r²SCAN+rVV10 predicts that a slab model of the orthorhombic Pca21 HfO2 (101) surface (free-standing, 8 cation layers) (polar along c, unpassivated, lateral cell optimized, areas and face polarities as cut) (remark: not checked against measurements; the film left that phase as it relaxed, and what it became depends on the search) has a cation layer 1–2 spacing (numbering from the +P face) of 1.787 Å, a cation layer 2–3 spacing (numbering from the +P face) of 1.961 Å, a cation layer 3–4 spacing (numbering from the +P face) of 1.988 Å, a cation layer 4–5 spacing (numbering from the +P face) of 1.947 Å, a cation layer 5–6 spacing (numbering from the +P face) of 1.988 Å and a cation layer 6–7 spacing (numbering from the +P face) of 1.961 Å.
r²SCAN+rVV10 gives a freestanding (-111)-oriented monoclinic ZrO2 (P21/c) thin film with a thickness of 5 cation layers (after adsorption of 1 NH3 per 44 Å² on each of the two surfaces) (remark: not checked against measurements) a mean interplanar spacing of cation planes 1 and 2 over both film surfaces, indexed from each surface inwards of 3.167 Å and a mean interplanar spacing of cation planes 2 and 3 over both film surfaces, indexed from each surface inwards of 3.157 Å.